crystal; system; method; remark; equilibrium trap charge state with EF at Ev of a-Al₂O₃ [e]; stable charge state at the CBM of amorphous Al₂O₃ [e]
V_O near the a-Al₂O₃/a-SiO₂ interface; 0.6 Å deep in the a-Al₂O₃ layer measured from interface 1, bonded to 1 Al and 1 Si; HISS; "one site in one model; shallow levels aren't counted; a lower structure may be missing"; 2; 0.00